First-principles data

1. CuGaC<sub>4</sub>P<sub>2</sub>N<sub>2</sub> in Cmm2, No. 35: r2SCAN+D3(BJ)-ATM (remark: doubtful: it relaxed to a cell whose proportions differ from the given one's by over 8%) calculated band gap 3.2 eV
2. scandium(III) selenide in Immm, No. 71: revPBE0 calculated band gap 2.2 eV; vs experiment: Sc2Se3 (Fddd): band gap 2.13 eV
3. Sc<sub>2</sub>CS in R3m, No. 160, -1% biaxial strain in the (0001) plane: DFT (r2SCAN) (remark: without LO-TO splitting) top optical phonon 560 cm-1
4. Hf2TaN2 in R-3m: hybrid DFT (HSE06) density of states within about 0.2 eV of the Fermi level 0.297 states/eV per atom
5. ordered In<sub>0.5</sub>Al<sub>0.5</sub>P in P-4m2, No. 115, -3% biaxial strain in the (100) plane: PET-MAD-S 1.6 (machine-learned potential) energy relative to the unstrained cell 19.55 meV/atom, mean in-plane stress, positive in tension -4.642 GPa
6. ScPt2 in I4/mmm: DFT (r2SCAN) density of states within about 0.2 eV of the Fermi level 0.618 states/eV per atom, mean Fermi velocity 3.678 10⁵ m/s, Drude plasma energy (mean over directions) 4.277 eV, Drude plasma energy (in the basal plane) 3.929 eV, Drude plasma energy (along c) 4.899 eV, resistivity times mean free path, ρλ (mean over directions) 12.48 10⁻¹⁶ Ω m²
7. CuAg<sub>3</sub> in P-6m2, No. 187: DFT (r2SCAN) (remark: doubtful) mean Fermi velocity 12.85 10⁵ m/s
8. LiCrBr4 in I-4: PET-OMat-S (machine-learned potential) energy of formation -1.0 eV/atom
9. β-TiCu<sub>3</sub>, -1.5% uniaxial strain along [100]: SG4 volume 12 Å³/atom
10. CdHgSe2 in Cm: Stillinger-Weber (force field) volume 28 Å³/atom
11. Ti2Ag in I4/mmm, -1% uniaxial strain along [001]: LAK density of states within about 0.2 eV of the Fermi level 0.554 states/eV per atom, mean Fermi velocity 3.884 10⁵ m/s
12. HgZn4Te5 in I-4m2: DFT (r2SCAN) volume 30 Å³/atom
13. ZnIn2Se4 in P-42m, +2% biaxial strain in the (001) plane: evGW0@PBEsol calculated band gap 1.7 eV; vs experiment: unstrained ZnIn2Se4 (phase not stated): band gap 1.82 eV (single crystal, photoelectric measurements)
14. ordered In<sub>0.5</sub>Al<sub>0.5</sub>Sb in R3m, No. 160, on the lattice of InGaSb2: DFT (r2SCAN) mean distance to the nearest neighbour 2.720 Å, mean distance from the Al site to its 4 nearest neighbours 2.707 Å
15. CdZn3W4O16 in P2, on the lattice of MgZn3W4O16: DFT-PBEsol (remark: without LO-TO splitting) top optical phonon 900 cm-1
16. Pb<sub>2</sub>Sn<sub>2</sub>S<sub>3</sub>Se in Cm, No. 8: DFT (r2SCAN) energy of formation -0.5 eV/atom